Computed values

When N at the Se position in ZnSe (zinc selenide) is calculated with r2SCAN, the formation energy of the defect with the Fermi level at mid-gap, under growth conditions that favour it is 1.78 eV.